First-principles data

crystal, symmetry, method, refractive index at 589 nm for light polarized along a, b-axis refractive index at 589 nm, RI at 589 nm (along c)
orthorhombic BiF₅Mg, Immm, r2SCAN shifted to the HSE06 gap + SOC, 1.63, 1.59, 1.64